Within r2SCAN meta-GGA, a (100)-oriented surface of Sr₃Ti₂O₅F₄ (space group I4/mmm, #139) (top layer Sr₃Ti₂O₅F₄, then Sr₃Ti₂O₅F₄) is found to have a height of occupied surface states above the valence-band maximum (VBM) of 0.20 eV and an isotropic surface stress f (tensile positive) of 0.7 N/m.
Within r2SCAN meta-GGA, a (001)-oriented surface of TaNbO₅ (space group P2₁/c, #14) (top layer 2 O, then Nb) is found to have a height of occupied surface states above the valence-band maximum (VBM) of 0.66 eV, an energy separation of unfilled surface states below the conduction-band bottom of 0.13 eV and an isotropic surface stress f (tensile positive) of -0.3 N/m.
Within r2SCAN+U, the (100) surface of CrGeSbO6 (space group P42nm) (ending in 3 O over CrGeSb) is found to have a height of occupied surface states above the valence-band maximum (VBM) of 0.45 eV, an energy separation of unfilled surface states below the conduction-band bottom of 0.12 eV and an isotropic surface stress f (tensile positive) of 1.7 N/m.
Within r2SCAN+rVV10, a (010)-oriented surface of C₈H₇NdO₉ (space group P1̄, #2) (top layer Nd, then HO₃) (remark: 4f levels left out) is found to have a height of occupied surface states above the valence-band maximum (VBM) of 0.51 eV and an isotropic surface stress f (tensile positive) of 0.6 N/m.
A (101)-oriented surface of orthorhombic La₂TiO₅ (top layer O, then Ti) was studied in r2SCAN meta-GGA, where its height of occupied surface states above the valence-band maximum (VBM) equals 0.69 eV, its energy separation of unfilled surface states below the conduction-band bottom equals 0.42 eV and its isotropic surface stress f (tensile positive) equals 1.8 N/m.
The (100) surface of (NH4)2VOF4 (space group Pna21) (ending in half a plane of H over NH2 (out of NH2V), O, 2 F (out of HF2), H (out of HF2), V (out of NH2V), H, H, half a plane of H and H) was studied in r2SCAN+U+rVV10, where its height of occupied surface states above the valence-band maximum (VBM) equals 0.43 eV and its isotropic surface stress f (tensile positive) equals 0.1 N/m.
A (100)-oriented surface of La₂Si₃O₉ (space group C2/m, #12) (top layer O, then LaO) was studied in r2SCAN meta-GGA, where its height of occupied surface states above the valence-band maximum (VBM) equals 0.31 eV, its energy separation of unfilled surface states below the conduction-band bottom equals 0.40 eV and its isotropic surface stress f (tensile positive) equals 1.5 N/m.
Within r2SCAN meta-GGA, the (101) surface of MgAl2SiN4 (space group I-42m) (ending in half a plane of Mg over N) is found to have a height of occupied surface states above the valence-band maximum (VBM) of 1.03 eV, an energy separation of unfilled surface states below the conduction-band bottom of 0.98 eV and an isotropic surface stress f (tensile positive) of 1.2 N/m.